Computed values

* ordered Cd₀.₂Zn₀.₈Te in P3m1, no. 156, -1% (0001) biaxial strain: DD-RSH-CAM computed VBM–CBM gap 2.14 eV